## K2Sb4S7 (space group C2/c), neutral sulfur vacancy, S-rich
r2SCAN results
formation energy E_f: 1.45 eV

## LiNiSbO4 (space group P4122), neutral oxygen vacancy, O-rich
r2SCAN+U results
formation energy E_f: 3.69 eV

## La3InTe2 (space group Immm), neutral tellurium vacancy, Te-rich
r2SCAN+rVV10 results
formation energy E_f: 4.79 eV

## BiSc3S6 (space group P21/m), neutral S vacancy, S-rich
r2SCAN results
formation energy E_f: 1.81 eV

## CeMoN2 (space group Pnma), neutral nitrogen vacancy, N-rich
r2SCAN results
formation energy E_f: 2.67 eV

## SiSe (space group Pmna), neutral selenium vacancy, Se-rich
r2SCAN results
formation energy E_f: 2.08 eV

## Sc3Hf4N8 (space group C2/m), neutral N vacancy, N-rich
r2SCAN results
formation energy E_f: 3.04 eV

## Cu2C3S3 (space group P-1), neutral copper vacancy, Cu-rich
r2SCAN results
formation energy E_f: 0.19 eV

## kesterite Cu2BeSnSe4, neutral selenium vacancy, Se-rich
r2SCAN results
formation energy E_f: 1.98 eV

## Tb2Ir2Sn (space group C2/c), neutral terbium vacancy, Tb-rich
r2SCAN results
formation energy E_f: 3.48 eV

## Cu2ZnSiTe3S (space group Cm), neutral Zn vacancy, Zn-rich
r2SCAN results
formation energy E_f: 1.02 eV

## NaCaPt2Ge (space group C2), neutral calcium vacancy, Ca-rich
r2SCAN results
formation energy E_f: 3.26 eV

## Dy3GaSe2 (space group Immm), neutral selenium vacancy, Se-rich
r2SCAN results
formation energy E_f: 4.97 eV

## Ca5DyFeTi5Si6O30 (space group P1), neutral oxygen vacancy, O-rich
r2SCAN+U results
formation energy E_f: 4.03 eV

## FeCo4Ni7 (space group P-1), neutral nickel vacancy, Ni-rich
r2SCAN results
formation energy E_f: 1.59 eV

## Al2SiTe (space group I-42d), neutral tellurium vacancy, Te-rich
r2SCAN results
formation energy E_f: 3.97 eV